K2CdNp3O12 (C2/m) / r2SCAN meta-GGA / effective electron mass in the b direction: 24 m₀
K3IO5 (P4/nmm) / r2SCAN meta-GGA / effective mass of electrons in the (001) plane: 0.67 m₀ / conduction-band effective mass along c: 1.0 m₀
Ho2S3 (Pnma) / r2SCAN meta-GGA / effective electron mass in the b direction: 0.36 m₀ / conduction-band effective mass along c: 0.48 m₀ / electron effective mass along a: 0.57 m₀
Mn2ZrSe4 (P4122) / r2SCAN meta-GGA / effective mass of electrons in the (001) plane: 0.42 m₀ / conduction-band effective mass along c: 0.37 m₀
Ba2CuUO6 (I4/mmm) / r2SCAN meta-GGA / effective mass of electrons in the (001) plane: 50 m₀
Na2TiWO6 (P4mm) / r2SCAN meta-GGA / effective mass of electrons in the (001) plane: 0.34 m₀ / conduction-band effective mass along c: 36 m₀
Cs2IrCl4F2 (C2/m) / r2SCAN+rVV10 / conduction-band effective mass at 5° from the a axis: 10 m₀ / effective electron mass in the b direction: 24 m₀
Li2SrPbCl6 (R3) / r2SCAN+rVV10 / effective mass of electrons in the (001) plane: 1.1 m₀ / conduction-band effective mass along c: 0.53 m₀
VSe4Br (C2/c) / r2SCAN+rVV10 / electron effective mass along a direction 3° from [001]: 0.83 m₀ / effective electron mass in the b direction: 5.0 m₀ / electron eff. mass (3° off the (100) normal): 8.6 m₀
BaHgGeSe4 (Ama2) / r2SCAN+rVV10 / conduction-band effective mass along c: 0.42 m₀ / electron effective mass along a: 0.44 m₀ / effective electron mass in the b direction: 0.61 m₀
BaSiSe3 (P21/c) / r2SCAN+rVV10 / electron effective mass along a direction 4° from [001]: 1.0 m₀ / effective electron mass in the b direction: 4.6 m₀ / electron eff. mass (4° off the (100) normal): 5.7 m₀
BiGeSbO6 (P312) / r2SCAN meta-GGA / effective mass of electrons in the (001) plane: 0.37 m₀ / conduction-band effective mass along c: 0.72 m₀
Rb4Hg3F10 (I4/mmm) / r2SCAN meta-GGA / effective mass of electrons in the (001) plane: 0.44 m₀ / conduction-band effective mass along c: 1.0 m₀
KNa2POS3 (Cm) / r2SCAN meta-GGA / electron eff. mass (2° off the (100) normal): 0.85 m₀ / effective electron mass in the b direction: 1.8 m₀ / electron effective mass along a direction 2° from [001]: 7.8 m₀
C10H18Cl4CoN2O2 (P-1) / r2SCAN+rVV10 / conduction-band effective mass at 5° from the a axis: 26 m₀ / electron effective mass at 4° from the b axis: 48 m₀
Rb2K3Br5 (C2/m) / r2SCAN+rVV10 / effective electron mass in the b direction: 0.39 m₀ / electron effective mass along a: 0.42 m₀ / electron effective mass perpendicular to the ab plane: 0.43 m₀
KHg2FeCl8 (P-1) / r2SCAN+U+rVV10 / electron effective mass m* parallel to the reciprocal axis a*: 34 m₀ / electron effective mass at 6° from c*: 38 m₀
Cs2NpBr2Cl4 (I4/mmm) / r2SCAN+rVV10 / effective mass of electrons in the (001) plane: 9.4 m₀ / conduction-band effective mass along c: 4.4 m₀
Li2Mn3CrO8 (C2/m) / r2SCAN+U / electron eff. mass (3° off the (100) normal): 0.84 m₀ / effective electron mass in the b direction: 0.97 m₀ / electron effective mass along a direction 3° from [001]: 1.0 m₀
Ni2ScAsO6 (R3) / r2SCAN+U / effective mass of electrons in the (001) plane: 2.0 m₀ / conduction-band effective mass along c: 1.6 m₀
KU3O9 (Cmmm) / r2SCAN+U / electron effective mass along a: 16 m₀ / conduction-band effective mass along c: 24 m₀
SnGeTe2 (Pnma) / r2SCAN+rVV10 / conduction-band effective mass along c: 0.22 m₀ / effective electron mass in the b direction: 0.36 m₀ / electron effective mass along a: 1.3 m₀
LiNbI6 (C2/m) / r2SCAN+rVV10 / electron eff. mass (3° off the (100) normal): 0.88 m₀ / effective electron mass in the b direction: 1.3 m₀ / electron effective mass along a direction 3° from [001]: 1.6 m₀
AlRhNpO6 (P42nm) / r2SCAN meta-GGA / effective mass of electrons in the (001) plane: 4.8 m₀ / conduction-band effective mass along c: 5.0 m₀
Sc2CI2 (P-3m1) / r2SCAN+rVV10 / effective mass of electrons in the (001) plane: 0.42 m₀ / conduction-band effective mass along c: 5.4 m₀
CuCdGaS3 (Cm) / r2SCAN meta-GGA / effective electron mass in the b direction: 0.14 m₀ / conduction-band effective mass at 31° from the a axis: 0.16 m₀ / electron effective mass at 31° from c*: 0.17 m₀
Rb2PtCl4F2 (I4/mmm) / r2SCAN+rVV10 / effective mass of electrons in the (001) plane: 0.59 m₀ / conduction-band effective mass along c: 16 m₀
RaDyAgS3 (C2/m) / r2SCAN+rVV10 / effective electron mass in the b direction: 0.33 m₀ / electron effective mass along a direction 2° from [001]: 0.40 m₀ / electron eff. mass (2° off the (100) normal): 1.1 m₀
FrHgCl2 (I4mm) / r2SCAN+rVV10 / effective mass of electrons in the (001) plane: 0.82 m₀ / conduction-band effective mass along c: 0.11 m₀
Mg3FeO4 (Fmmm) / r2SCAN+U / conduction-band effective mass along c: 1.5 m₀ / effective electron mass in the b direction: 1.6 m₀ / electron effective mass along a: 1.7 m₀
CuGeO3 (R-3) / r2SCAN meta-GGA / effective mass of electrons in the (001) plane: 9.0 m₀ / conduction-band effective mass along c: 7.0 m₀
Ta2SiTe4 (P21/c) / r2SCAN+rVV10 / conduction-band effective mass at 4° from the a axis: 0.28 m₀ / effective electron mass in the b direction: 0.32 m₀ / electron effective mass at 4° from c*: 2.0 m₀